- Ca1 Ge1 Zn1 (space group P6₃/mmc, #194), r2SCAN-optimized geometry: PBEsol + Boltzmann transport with a constant mean free path (remark: the same calculation in r2SCAN missed its lab check; the mean Hall coefficient's sign depends on the scattering that is assumed) ordinary weak-field Hall coefficient at 295 K (negative if electron-like) (field along a) -56.0 ×10⁻¹⁰ m³/C, ordinary weak-field Hall coefficient at 295 K (negative if electron-like) (field along c) 12.9 ×10⁻¹⁰ m³/C, ordinary weak-field Hall coefficient at 295 K (negative if electron-like) (averaged over directions) -33.0 ×10⁻¹⁰ m³/C